First-principles data

| formula | symmetry | system | theory | remark | result |
|---|---|---|---|---|---|
| molybdenum (110) surface, bare before adsorption, with 14.3 × 10¹⁴ Cl atoms/cm² adsorbed | - | periodic surface cell, 0.84 nm² in area | r2SCAN+rVV10 | a rebuilt layer, which a real surface needn't reach | mean Bader charge before the modification, lifted surface Mo bonded to 5 Cl of the added atoms -0.07 e; mean net Bader charge after modification, lifted surface Mo atoms bonded to 5 added Cl atoms 1.75 e |
| Si | Fd3̄m, cubic | Fe on an interstitial site at the Shockley partial with a 90° angle between Burgers vector and dislocation line, Burgers vector 1/6⟨112⟩, line along ⟨110⟩, glide plane (111), core structure: glide set, with the single-period reconstruction, one defect per 15.4 Å of line | DFT-r2SCAN | not checked against measurements | charge transition level ε(+1/0) in the bulk, relative to the VBM 0.15 eV |
| gas-phase electron-impact dissociative ionization e + CHF₂O → HCOF⁺ + F + 2e | - | parent molecule: difluoromethoxy radical | r2SCAN-D4//ωB97X-D3(BJ) | not checked against measurements | reaction threshold energy from thermochemistry at 0 K 13.37 eV |
| Si₄O₅N₂ in the amorphous state | - | one triplet O2 molecule, at one cell's bottleneck, in a ring of 6 Si, 1 N and 5 O atoms, centred 2.01 Å from the nearest atom of the undisturbed glass, closest contact O to O 2.48 Å, at the transition state | r2SCAN+rVV10 | a learned potential made the glass; the search can miss sites where the gas takes an electron or reacts | net charge of the molecule from Bader analysis -0.06 e; proportion of the isolated molecule's spin that remains localised on it 0.97; internuclear distance of the molecule's bond 1.228 Å; greatest distance moved by any atom of the glass 0.45 Å; host strain energy 0.49 eV |
| amorphous Si3N4 with 4.3 NH2 and 4.3 NH per nm² | - | RuO4 adsorbed on a full inhibitor layer of benzenethiol (bound by PhSH + NH2* → C6H5S* + NH3; 3.4 per nm²), 1.16 nm² cell, gas at 10 Pa | transition-state theory on optB88-vdW//r2SCAN+rVV10 | not checked against measurements; one patch of a glass that a learned potential made; the slab has a lower form; with estimated vibrations | log10 of the fractional coverage of physisorbed or chemisorbed intact molecules in equilibrium with the gas at 250 °C, not counting reactions -8.1 |
| hydrogen-passivated germanium (110) surface | - | reaction H* + H* → H2(g) (recombinative desorption) at two top atoms that surface each other across a trough (Ge-H and Sn-H), slab model with a 1.36 nm² lateral cell | r2SCAN+rVV10 | not checked against measurements | energy of reaction to the separated products 1.33 eV; reaction energy to the adsorbed products, before desorption 1.29 eV; desorption energy of the gas-phase product 0.04 eV |
| the reaction MoNF* + H* → MoN* + HF* on Mo/N-terminated β-Mo2N(001) | - | - | r2SCAN+rVV10//rev-vdW-DF2 | this method puts whole depositions too far uphill | ΔE_rxn (species adsorbed separately) 2.27 eV |
| C | Fd3̄m, cubic | substitutional indium, net charge: +1, unpaired electrons: 2, free-carrier scattering omitted | PBEsol (partly with r2SCAN force constants) + T-matrix and Boltzmann transport | the same calculation in r2SCAN missed its lab check on dopants that give free carriers; leaves out scattering by the defect's spin or reorientation; rough, as it's largely extrapolated to long waves; rough, as its spin state depends on the k-points | lattice thermal conductivity at room temperature for a defect concentration of 1 × 10²¹ cm⁻³ 87.8 W m⁻¹ K⁻¹ |
| Cu | Fm3̄m, cubic | (111) cleavage with Ge replacing Cu atoms at the fracture plane, germanium sheet concentration 4.52/nm², equivalent to 1 in every 4 primitive planar cells, neutral supercell, split at an interlayer distance of 2.06 Å | PBEsol on rescaled r2SCAN geometries | not checked against measurements | Griffith work of fracture after relaxation (both fracture surfaces together) 2.70 J/m2 |
| amorphous In-Zn oxide (In:Zn = 1:2) | - | O atom (bonded to 1 In and 3 Zn; 2.77 Å from the defect) at an O vacancy holding one H (charge +1; as H on metal; the missing O was bonded to 2 In and 2 Zn; nearest metals Zn at 2.0 Å, Zn at 2.1 Å, In at 2.1 Å, In at 2.4 Å and Zn at 3.4 Å) | DFT-r2SCAN | such values missed their lab check; a learned potential made the glass | C_Q (e²qQ/h) of ¹⁷O -2.09 MHz; η (EFG) 0.62 |
| dissociative attachment process e + IrCl₂Br₂ → Br + IrCl₂Br⁻ in the gas phase | - | - | PBE0-D3(BJ)//ωB97X-D3(BJ) | not checked against measurements; a ground state's spin is unsure | reaction threshold energy from thermochemistry at 0 K -1.44 eV |
| amorphous In-Ga-Zn oxide (In:Ga:Zn = 3:2:1) | - | O atom (of a hydroxyl; neighbours Ga at 1.85 Å (which has 4 O), Zn at 2.18 Å (5 O); H at 0.972 Å; 0.97 Å from the defect) at interstitial H (charge +1; as a hydroxyl; nearest metals Ga at 2.4 Å, Zn at 2.5 Å, Ga at 3.1 Å, In at 3.2 Å and Zn at 3.7 Å) | DFT-r2SCAN | not checked against measurements; a learned potential made the glass; without the cell's charged background, about 0.2 eV higher per unit of positive charge; with the core hole its sign may differ | O 1s XPS binding energy shift (initial-state approximation) referenced to the mean of all O sites in the defect-free film 0.94 eV; initial-state chemical shift of the O 1s XPS binding energy from the same atom's defect-free value 1.34 eV |
| S on O's site in free-standing monolayer SnO | - | - | r2SCAN+rVV10+SOC | such values missed their lab check | E(+/0) - E_VBM -0.12 eV; E_CBM - E(+/0) 3.53 eV; (+1/0) charge transition level relative to the vacuum level -5.98 eV; E(0/−) - E_VBM 2.85 eV; E_CBM - E(0/−) 0.55 eV; (0/-1) charge transition level relative to the vacuum level -3.01 eV |
| In₂O₃ in the amorphous state | - | In atom (bonded to 6 O; to 5 O without the defect; 3.86 Å from the defect) at interstitial H (charge -1; as a hydroxyl; nearest metals In at 2.4 Å, In at 2.5 Å, In at 2.6 Å, In at 2.8 Å and In at 3.1 Å) | DFT-r2SCAN | not checked against measurements; a learned potential made the glass; the structure isn't a minimum in HSE06; metals trap two of the electrons, and in HSE06 such forms are almost never as stable as charge +1; includes a lasting rearrangement of the glass; without the cell's charged background, about 0.2 eV higher per unit of positive charge; with the core hole its sign may differ | In 1s XPS binding energy shift (initial-state approximation) referenced to the mean of all In sites in the defect-free film 0.15 eV; initial-state chemical shift of the In 1s XPS binding energy from the same atom's defect-free value -0.04 eV |
| amorphous InGaZnO₄ surface with an OH density of 6.9 nm⁻² | - | reaction O-H* + SiMe3(NMe2) → O-SiMe3* + HNMe2 (SiMe3(NMe2) = (dimethylamino)trimethylsilane), 1.16 nm² of surface per supercell | optB88-vdW//r2SCAN+rVV10 | not checked against measurements; one patch of a glass that a learned potential made; the slab has a lower form | energy of the adsorbed products relative to the separated reactants -1.59 eV; ΔE, separated reactants → separated products -0.96 eV; E_des of the gaseous product 0.63 eV |
| isolated system of one neutral krypton atom and one neutral tin atom | - | lowest state found, E(AB) − E(A) − E(B) | scalar-relativistic ωB97M-V | not checked against measurements | V(r = 0.3 Å) 10664.8 eV; V(r = 0.35 Å) 7272.2 eV; V(r = 0.4 Å) 5117.7 eV; V(r = 0.45 Å) 3607.7 eV; V(r = 0.5 Å) 2624.2 eV; V(r = 0.6 Å) 1502.2 eV |
| a-InGaZnO (In:Ga:Zn = 10:1:1) | - | O atom (of a hydroxyl; neighbours In at 2.07 Å (which has 6 O), In at 2.26 Å (6 O); H at 0.984 Å; 0.98 Å from the defect) at interstitial H (charge +1; as a hydroxyl; nearest metals Ga at 2.4 Å, In at 2.6 Å, In at 2.9 Å, In at 3.1 Å and In at 3.3 Å), convolved with a 1 eV broadening function, energies calibrated on the observed peak of ZnO | r2SCAN with half a core hole | not checked against measurements; a learned potential made the glass; includes a lasting rearrangement of the glass | cross section at the 1st of 2 maxima in the O K-edge NEXAFS spectrum 0.87 Mb; oxygen K-edge photoabsorption cross section at peak 2 of 2 1.09 Mb |
| Ca₆Cu₂Sn₇ | C2/m, monoclinic | r2SCAN-relaxed structure, b < c < a | r2SCAN+SOC + Boltzmann transport with a constant relaxation time | the same calculation in r2SCAN missed its lab check on Hall coefficients for a constant mean free path; so anisotropic that a polycrystal's value can lie far from the mean | orientation-averaged normal Hall coefficient at 295 K (low field, negative for n-type conduction) 5.66 ×10⁻¹⁰ m³/C |
| the gas-phase dissociation TeH(NHMe) → Te(NHMe) + H | - | - | PBE0-D3(BJ)//ωB97X-D3(BJ) | not checked against measurements | dissociation energy at 0 K 2.46 eV |
| a free-standing (-111) film of 5 cation layers cut from monoclinic (P21/c) HfO2 | - | with 2 H2O taken up on each face per 44 Å² cell | r2SCAN on r2SCAN+rVV10 geometries | the same calculation in r2SCAN+rVV10 missed its lab check | surface energy per unit area (mean of both faces, relative to the crystal and free H2O at 0 K) 0.22 J/m2; binding energy per adsorbed H₂O relative to the pristine film (negative for favorable binding) -1.416 eV |
| gas-phase reaction Si(nBu)(NMe2)3 → SiH(NMe2)3 + C4H8 | - | C4H8: 1-butene | CCSD(T)//PBE0-D3(BJ) | not checked against measurements | ΔH‡_298K for a single step 339.0 kJ mol⁻¹ |
| a-Al₂O₃ on a-In₃GaZn₂O₈ | - | O atom (bonded to 2 Al at 1.75 to 1.91 Å and 1 In at 2.21 Å; 2.5 Å from the defect's centre; 0.9 Å into the amorphous Al2O3 from the interface) at an O vacancy (charge 0; 0.1 Å into the amorphous In3GaZn2O8 from the interface) in a stack | r2SCAN ΔSCF on HSE06 geometries | atoms' shifts narrowly missed their lab check; one small model of the interface; not converged with the cell's size | O 1s CLS vs. the same atom with the defect absent 0.42 eV |
| aqueous cleavage of the Si-Si bond of SiH2(OH)-SiH2PH2 (a cluster model of phosphorus-doped silicon) by HF | - | 1 M etchant, 3 more waters treated explicitly, associative channel | LC-ωPBE-D3(BJ)/SMD//B3LYP-D4 | this method missed its lab check; the change with temperature is unreliable | log10 of the per-bond transition state theory rate in s⁻¹ at 80 °C in 1 M etchant -3.6 |
| oxygen vacancy in TaN(001)/amorphous SiO₂/TaN(001) capacitor stack with 4.0 nm⁻² of additional oxygen | - | 2.0 Å from the outermost electrode layer at interface 2, site with 1 Si + 1 Ta nearest neighbours, areal density 8.0×10¹³ cm⁻² | DFT-PBEsol | one site in one model; only its sign was checked against measurements | ΔΦB,n (> 0 when the effective work function increases) 0.13 eV |